{"formula": "MgCdZn2S4", "sg": "I-42m", "case": "-1.5% uniaxial strain along [110]", "xc": "DFT (r2SCAN)", "low-frequency dielectric constant": 8.1}
{"formula": "ordered Zr0.25Ti0.75S2", "sg": "R-3m, rhombohedral", "case": "at 1.5 GPa", "xc": "DFT (PBEsol)", "cell volume per atom [Å³ per atom]": 19.0}
{"formula": "Hf2ZrPtSe7Te", "sg": "Pm", "xc": "rVV10", "ΔEf [eV per atom]": -0.95}
{"formula": "CO3Sr", "sg": "P21/m, monoclinic", "xc": "DFT (r2SCAN)", "mean clamped-ion dielectric constant": 2.623, "long-wavelength index of refraction (isotropic average)": 1.619, "expt.": "CO3Sr (aragonite type, Pnma): refractive index 1.62 (average over the principal directions)"}
{"formula": "MgNbRh2", "sg": "P4/mmm", "xc": "TM", "cell volume per atom [Å³ per atom]": 15.3}
{"formula": "ordered Sc0.25Ga0.5Al0.25N", "sg": "P-4m2, tetragonal", "case": "-1% biaxial strain in the (110) plane", "xc": "WC", "computed direct band gap [eV]": 2.470}
{"formula": "BeSnP2", "sg": "I-42d", "xc": "SCAN+rVV10", "computed direct band gap [eV]": 1.302}
{"formula": "Au2CuSbSe4", "sg": "I-42m, tetragonal", "xc": "DFT (PBEsol)", "elastic stiffness coefficient c33 [GPa]": 76.92, "elastic stiffness coefficient c44 [GPa]": 19.26, "highest Γ-point phonon frequency of the simulation cell [cm-1]": 198.1, "polycrystalline Poisson's ratio ν (Hill average)": 0.418, "polycrystalline longitudinal sound velocity [km s⁻¹]": 3.345, "speed of sound (shear waves, polycrystal) [km s⁻¹]": 1.257}